With PET-OMat-S+D3(BJ) (machine-learned potential), we obtain for Ta2NbAsO10 (Amm2) (+3% biaxial strain in the (001) plane) an energy relative to the unstrained cell of 14.85 meV/atom and a mean in-plane stress, positive in tension of 4.793 GPa.